compound; space group; case; functional; remark; result
ordered GeS₀.₂₅Se₀.₇₅; Pm; P = 2 GPa; DFT (LDA); doubtful; hole effective mass (harmonic mean over directions) 0.433 m_0
WMoSeTe₂S; P3m1; +0.5% (0001) biaxial strain; DFT-r2SCAN; -; hole effective mass (harmonic mean over directions) 0.928 m_0
ordered MoSe₁.₅Te₀.₅; P3m1; -0.5% (0001) biaxial strain; PBE+D3(BJ); -; "hole effective mass (harmonic mean over directions) 1.252 m_0; strain energy 0.723 meV/atom; direction-averaged in-plane stress σip (positive for tension) -1.028 GPa"
Cs₂PdF₆; Fm3̄m; uniaxially strained by +2% along [111]; SCAN; doubtful; hole effective mass (harmonic mean over directions) 5.364 m_0
ordered Zr₀.₂₅Hf₀.₇₅O₂; C222; -; DFT-PBEsol; doubtful; hole effective mass (harmonic mean over directions) 1.089 m_0
ordered W₀.₇₅Mo₀.₂₅Se₂; Pmm2; -; vdW-DF; -; hole effective mass (harmonic mean over directions) 0.844 m_0
defect chalcopyrite mercury gallium sulfide; -; uniaxially strained by -1% along [001]; SCAN; -; hole effective mass (harmonic mean over directions) 0.414 m_0
beta-Si3N4; P63/m; +3.6% uniaxial strain along [1-100]; DFT-PBE; -; "hole effective mass (harmonic mean over directions) 1.105 m_0; strain energy 13.50 meV/atom; uniaxial stress (+ tensile, − compressive) 11.58 GPa"
diyttrium triselenide; Pnma; -; DFT (LDA); doubtful: the gap is so narrow that the bands may be inverted; hole effective mass (harmonic mean over directions) 0.450 m_0
Sr₂HfZrO₆; Pmma; -; DFT-PBE; doubtful; hole effective mass (harmonic mean over directions) 2.217 m_0
ordered Ti₀.₅Hf₀.₅O₂; Cmmm; -1.6% (001) biaxial strain; DFT (LDA); -; "hole effective mass (harmonic mean over directions) 1.807 m_0; strain energy 7.800 meV/atom; direction-averaged in-plane stress σip (positive for tension) -6.802 GPa"
tetragonal Ruddlesden-Popper Sr3Hf2O7; I4/mmm; +1.6% biaxial strain in the (001) plane, other dimensions held; DFT-PBE; -; "hole effective mass (harmonic mean over directions) 1.471 m_0; strain energy 7.633 meV/atom; direction-averaged in-plane stress σip (positive for tension) 4.850 GPa"
CaCdPI; Pmm2; P = 1 GPa; DFT-PBE; doubtful; hole effective mass (harmonic mean over directions) 1.983 m_0
ordered Ba₀.₇₅Sr₀.₂₅Te; Pm3̄m; +2% strain along [110], no Poisson relaxation; DFT-PBEsol; -; "hole effective mass (harmonic mean over directions) 0.359 m_0; strain energy 2.745 meV/atom; uniaxial stress (+ tensile, − compressive) 1.066 GPa"
LiGaSTe; R3m; -; DFT-PBEsol; -; hole effective mass (harmonic mean over directions) 0.309 m_0
ordered Sn₀.₂₅Si₀.₇₅C; Amm2; -; GFN1-xTB (tight binding); -; "hole effective mass (harmonic mean over directions) 0.858 m_0; Hill-averaged shear modulus GH 118.5 GPa; Young's modulus (Voigt–Reuss–Hill average) 295.3 GPa"
WSSe; P-6m2; -1% biaxial strain in the (0001) plane; LDA+SOC; -; hole effective mass (harmonic mean over directions) 0.572 m_0
lithium gallium disulfide; P2₁; -; DFT-PBEsol; doubtful; hole effective mass (harmonic mean over directions) 0.908 m_0
ordered W₀.₅Mo₀.₅O₃; P2₁; -; DFT-PBEsol; doubtful; hole effective mass (harmonic mean over directions) 1.688 m_0
Hf₂TiSnS₈; Cm; -1.5% (100) biaxial strain; PBE+D3(BJ); -; "hole effective mass (harmonic mean over directions) 0.644 m_0; strain energy 5.179 meV/atom; direction-averaged in-plane stress σip (positive for tension) -2.558 GPa"
monoclinic HfO2; P21/c; -; vdW-DF-cx; -; hole effective mass (harmonic mean over directions) 2.286 m_0
cubic perovskite rubidium trifluorozincate; Pm3̄m; -1% (110) biaxial strain; DFT-PBEsol; doubtful; hole effective mass (harmonic mean over directions) 1.087 m_0
HfZrSn₂S₈; Pm; +1% (001) biaxial strain; r2SCAN+D3(BJ); -; hole effective mass (harmonic mean over directions) 0.638 m_0
PbSrZrSnO6; F-43m; -; r2SCAN+rVV10; doubtful; hole effective mass (harmonic mean over directions) 1.448 m_0
Rb₄HCl₃; Imma; -; DFT-PBEsol; -; "hole effective mass (harmonic mean over directions) 2.485 m_0; energy relative to the P4/mmm ordering -1.787 meV/atom"
cubic perovskite caesium calcium fluoride; Pm3̄m; +1% (001) biaxial strain; DFT (LDA); doubtful; hole effective mass (harmonic mean over directions) 3.528 m_0
Sc₂O₂Se; I4/mmm; P = 15 GPa; DFT-PBE; -; hole effective mass (harmonic mean over directions) 0.460 m_0
SrSc₂ZrO₆; P2₁/c; -; DFT-PBE; -; hole effective mass (harmonic mean over directions) 2.477 m_0
molybdenum sulfoselenide; C2/m; -; DFT (LDA); -; hole effective mass (harmonic mean over directions) 0.868 m_0
lithium metatantalate; R3̄c; P = 8 GPa; AM05; doubtful; hole effective mass (harmonic mean over directions) 0.735 m_0
BaCd2P2; P-3m1; -0.5% biaxial strain in the (11-20) plane; WC; -; hole effective mass (harmonic mean over directions) 0.129 m_0
MgZnSn₂O₆; R3; -1.5% (0001) biaxial strain; r2SCAN+D3(BJ); -; hole effective mass (harmonic mean over directions) 2.017 m_0